Calculated properties

* ScHf2Te4 (space group C2/m): r2SCAN+rVV10 Te 5p electron count per atom (filled states) 4.4, occupied Te 5p band centre relative to E_F -3.74 eV
* Y12Pd6In (space group Im-3, No. 204): DFT (r2SCAN) Y 4d electron count per atom (filled states) 1.9, occupied Y 4d band centre relative to E_F -1.50 eV, Pd 4d electron count per atom (filled states) 9.3, occupied Pd 4d band centre relative to E_F -3.56 eV, In 5s electron count per atom (filled states) 1.2, occupied In 5s band centre relative to E_F -5.52 eV
* Sr3Ag4In4 (space group Immm, No. 71): DFT (r2SCAN) Ag 4d electron count per atom (filled states) 9.8, occupied Ag 4d band centre relative to E_F -5.02 eV, In 5s electron count per atom (filled states) 1.5, occupied In 5s band centre relative to E_F -5.38 eV, In 5p electron count per atom (filled states) 2.6, occupied In 5p band centre relative to E_F -2.02 eV
* Ti3NbPd (space group C2/m, No. 12): DFT (r2SCAN) Ti 3d electron count per atom (filled states) 2.9, occupied Ti 3d band centre relative to E_F -1.28 eV, Nb 4d electron count per atom (filled states) 4.5, occupied Nb 4d band centre relative to E_F -1.60 eV, Pd 4d electron count per atom (filled states) 9.2, occupied Pd 4d band centre relative to E_F -3.86 eV
* ScIr2PdB (space group P4/mmm, No. 123): DFT (r2SCAN) B 2p electron count per atom (filled states) 2.6, occupied B 2p band centre relative to E_F -5.52 eV
* ScSeS (space group C2/m, No. 12): DFT (r2SCAN) Sc 3d electron count per atom (filled states) 1.6, Se 4p electron count per atom (filled states) 4.4, DOS-weighted average of E − E_VBM over occupied Se 4p states -2.81 eV, S 3p electron count per atom (filled states) 4.8, DOS-weighted average of E − E_VBM over occupied S 3p states -3.25 eV
* Ba3Zn4Sn4 (space group Immm, No. 71): DFT (r2SCAN) Ba 5p electron count per atom (filled states) 6.0, occupied Ba 5p band centre relative to E_F -13.94 eV, Zn 3d electron count per atom (filled states) 10, occupied Zn 3d band centre relative to E_F -7.60 eV, Sn 5s electron count per atom (filled states) 1.7, occupied Sn 5s band centre relative to E_F -7.45 eV
* FrIrCl6 (space group R-3m, No. 166): r2SCAN+rVV10 Ir 5d electron count per atom (filled states) 6.9, occupied Ir 5d band centre relative to E_F -3.88 eV, Cl 3p electron count per atom (filled states) 5.3, occupied Cl 3p band centre relative to E_F -2.28 eV
* Tl5PaTe5 (space group C2/m): r2SCAN+rVV10 Te 5s electron count per atom (filled states) 1.7, DOS-weighted average of E − E_VBM over occupied Te 5s states -10.50 eV, Te 5p electron count per atom (filled states) 4.2, DOS-weighted average of E − E_VBM over occupied Te 5p states -1.89 eV
* Mg2VNi3Bi3 (space group Cc, No. 9): DFT (r2SCAN) Bi 6p electron count per atom (filled states) 4.1, DOS-weighted average of E − E_VBM over occupied Bi 6p states -3.52 eV
* Cu6ScO8 (space group Fm-3m, No. 225): DFT (r2SCAN) Cu 3d electron count per atom (filled states) 9.2, occupied Cu 3d band centre relative to E_F -3.09 eV, Sc 3d electron count per atom (filled states) 1.1, occupied Sc 3d band centre relative to E_F -4.22 eV, O 2p electron count per atom (filled states) 5.1, occupied O 2p band centre relative to E_F -4.31 eV
* VMnCoIr (space group Pmmm): DFT (r2SCAN) Ir 5d electron count per atom (filled states) 8.0, occupied Ir 5d band centre relative to E_F -4.02 eV